Computed values

At the r2SCAN meta-GGA level, barium incorporated on the zinc sublattice (BaZn) in ZnMgO2 (Pmc21) (an ordered alloy) shows a Bader charge of the Ba atom (defect charge 0) of 1.45 e. At the r2SCAN+rVV10 level, a top Ba atom (originally bonded to 7 F) carrying 1 TMEDA (TMEDA = tetramethylethylenediamine) on BaF2(111) (1.48 nm² cell) shows a Bader charge of the Ba atom of 1.71 e, a total Bader charge of the ligands of 0.03 e, an outward displacement of the Ba atom of 0.08 Å, a length of the Ba atom's shortest bond to the surface of 2.62 Å and a number of the Ba atom's remaining bonds to the surface of 7.